DFT results

compound	space group	case	functional	remark	result	expt.
LaRu2P2(101) surface	I4/mmm	3.8 Å film	DFT-PBEsol	-	surface formation energy 1.79 J m-2	-
B4N3P(11-20) surface	P3m1	5.4 Å film	DFT (LDA)	-	electron affinity (EA) 4.23 eV	-
Pt5AlP	P4/mmm	neutral Pt antisite on the Al site (Pt_Al), 28-atom cell, from the pure elements	PET-OMat-S (machine-learned potential)	-	defect formation energy 3.04 eV	-
CdHgAsI	R3m	neutral Hg vacancy, 28-atom cell	DFT-PBE	doubtful: the moment doesn't fit the electron count, so bands are partly filled on this k-mesh	total spin moment m_s of the cell 0.999 μ_B; maximum site-projected spin moment 0.392 μ_B	-
RbYS2(11-20) surface	R-3m	4.1 Å film	DFT (r2SCAN)	-	electron affinity (EA) 1.93 eV	-
Zn2SeTe	P3m1	-	DFT (LDA)	-	mean atomic volume 24.6 Å^3/atom	-
ZrSnS4	Imma	neutral Sn-on-S antisite (next to 2 Sn and 1 Zr), 24-atom cell, from the pure elements	DFT-PBE	doubtful: it includes the strain energy of another functional's geometry	defect formation energy -0.34 eV	-
Ti(111) surface	Fm-3m	9.5 Å film	DFT-PBE	-	surface formation energy 1.84 J m-2	Ti (phase not stated): mean surface energy = 1.69 J/m² (at the melting point)
alpha-PbO2-type GeO2	Pbcn	(100) surface, 4.3 Å film	HSE06@PBE	-	electron affinity (EA) 5.51 eV	-
hexagonal diamond Si(11-20) surface	P6_3/mmc	5.7 Å film, hydrogen-capped	DFT (LDA)	-	z_max − z_min of the non-H nuclei in the slab 3.776 angstrom; d_min (non-H atoms only) 2.329 angstrom	-
TaRu2Al	P4/mmm	(110) surface, 8.8 Å film	DFT-PBE	-	surface formation energy 2.37 J m-2	-
GeSiO4	Cmmm	(010) surface, 9.2 Å film	DFT-PBE	-	electron affinity (EA) 5.96 eV	-
BaSrSbVO6	Pm	-	DFT-PBE	doubtful: it includes the strain energy of another functional's geometry	E_f -2.30 eV/atom	-
CuPt-ordered InAlP2(11-20) surface	R3m	6.0 Å film	DFT-PBEsol	-	mean nearest-neighbour (NN) spacing 2.389 angstrom; slab thickness between the outermost nuclei 4.611 angstrom; minimum interatomic distance 2.332 angstrom	-
TaNb5N6	P-6	-	MACE-MPA-0 (machine-learned potential)	-	mean atomic volume 11.5 Å^3/atom	-
NbWS3Se	Cm	2D sheet, 1 layer	r2SCAN+D3(BJ)	doubtful	E_vac − E_F 6.00 eV	-